Computed values

DFT-PBEsol predicts that a foreign Sn atom on the (111) crystal face of Cu (copper) (Fm-3m) (stepped (557) surface, unreconstructed, close-packed {100}-faceted steps, 12.4 Å terraces, atomic Sn adsorbed at hcp terrace sites 7.6 Å apart parallel to the step) (remark: not checked against measurements; on a coarse k-mesh) has an energy above its best site as an adatom on the terrace of 0.00 eV.

DFT-PBEsol predicts that a foreign Au atom on the (111) crystal face of Ni (nickel) (Fm-3m) (stepped (557) surface, unreconstructed, close-packed {100}-faceted steps, 12.0 Å terraces, atomic Au adsorbed at hcp terrace sites 7.3 Å apart parallel to the step) (remark: not checked against measurements; on a coarse k-mesh) has an energy above its best site as an adatom on the terrace of 0.04 eV.